{"compound": "W", "space_group": "No. 229", "system": "ordered alloy with Hf substituting for 1 of 16 W atoms, charge-neutral W₁₅Hf cell with Pm-3m symmetry, uniaxial tensile loading along [100], all other stress components relaxed to zero", "method": "r2SCAN", "spacing of the W-W neighbours stretched most by the load at 0% strain in tension [Å]": 3.214, "spacing of the W-W neighbours stretched most by the load at 1% strain in tension [Å]": 3.249, "spacing of the W-W neighbours stretched most by the load at 2.5% strain in tension [Å]": 3.301, "spacing of the W-W neighbours stretched most by the load at 5% strain in tension [Å]": 3.388, "spacing of the W-W neighbours stretched most by the load at 7.5% strain in tension [Å]": 3.477, "spacing of the W-W neighbours stretched most by the load at 10% strain in tension [Å]": 3.568}